Computed values

r²SCAN+rVV10 run on CsPa2S5 (Immm) finished: net moment = 0.12 μB per atom
r2SCAN run on Ti4Cr9 (R-3m) finished: net moment = 0.00 μB per atom
r2SCAN run on GdCo2B2C (I4/mmm) finished: net moment = 0.00 μB per atom
r2SCAN run on Ni14PdPt (Amm2) finished: net moment = 0.70 μB per atom
r²SCAN+U run on CuTiTeO6 (C2/c) finished: net moment = 0.00 μB per atom
r²SCAN+rVV10 run on Na3CeNp2Se6 (C2/m) finished: net moment = 0.75 μB per atom
r2SCAN run on CaLa2Pd (Cmcm) finished: net moment = 0.20 μB per atom
r²SCAN+U run on SrMg30CoO32 (P4/mmm) finished: net moment = 0.05 μB per atom
r²SCAN+U run on Rb3Zn2VF9 (P-3m1) finished: net moment = 0.20 μB per atom
r2SCAN run on HfZrCo (Ima2) finished: net moment = 0.00 μB per atom
r2SCAN run on Fe2IrCu (P4/mmm) finished: net moment = 0.00 μB per atom
r²SCAN+U run on MgFeScO4 (Imma) finished: net moment = 0.00 μB per atom